H-Si(100)(2×1) with one Si-H bond on each dimer atom, one impact of a neutral 5 eV H atom, normal incidence, impact parameter 1.92 Å to Si (1.2 Å below the top) and 0.14 Å to another Si (2.5 Å below the top), slab at 0 K; r2SCAN molecular dynamics (remark: not checked against measurements; one trajectory, not a mean); E<sub>kin</sub>(reflected H) 4.09 eV; scattered H energy normalized to its incident energy 81.7 %; polar exit angle θ<sub>f</sub> of scattered H, measured from the normal 23 deg; angle between the incoming and outgoing velocity vectors of the reflected hydrogen 157 deg